{"compound": "TaNb4CN4", "space_group": "No. 156", "system": "+6.75% [11-20]/[0001] shear strain", "method": "PBE", "mean distance to the nearest neighbour [Å]": 2.171, "shortest distance from Ta to its first shell of neighbours [Å]": 2.165, "longest distance from Ta to its first shell of neighbours [Å]": 2.300}
{"compound": "MgZn5O6", "space_group": "No. 156", "system": "[1-100] axis strained by +3%, remaining dimensions unchanged", "method": "PBEsol", "mean distance to the nearest neighbour [Å]": 1.994, "shortest distance from O to its first shell of neighbours [Å]": 1.983, "longest distance from O to its first shell of neighbours [Å]": 2.004}
{"compound": "PbGe2", "space_group": "No. 156", "system": "using the SnGe2 cell parameters", "method": "PBEsol", "mean distance to the nearest neighbour [Å]": 2.523, "mean distance from the Pb site to its 4 nearest neighbours [Å]": 2.757}
{"compound": "Zn2SeTe", "space_group": "No. 156", "system": "+1.5% [1-100]/[0001] shear strain", "method": "PBEsol", "mean distance to the nearest neighbour [Å]": 2.490, "shortest distance from Zn to its first shell of neighbours [Å]": 2.443, "longest distance from Zn to its first shell of neighbours [Å]": 2.631}